- tetragonal ZrIr5AuAl3(100) surface (space group P4/mmm): r2SCAN surface energy γ 2.30 J m⁻²
- orthorhombic ThIrGe3(100) surface (space group Cmmm): r²SCAN+rVV10 surface energy γ 1.79 J m⁻²
- cubic PdCu5(110) surface (space group F-43m): PBE surface energy γ 1.18 J m⁻²
- tetragonal CsLaRu4P4(001) surface (space group P4/mmm): PBE surface energy γ 0.27 J m⁻²
- Zr3Rh4Cd2 (space group I4/mmm), (001) surface: r²SCAN+rVV10 surface energy γ 1.01 J m⁻²
- RbIrSn4 (space group I4/mcm), (001) surface, another cut: PBE surface energy γ 0.30 J m⁻²
- rock-salt InSe(100) surface: PBE surface energy γ 0.19 J m⁻²
- cubic OsAl12(110) surface (space group Im-3): r2SCAN surface energy γ 1.06 J m⁻²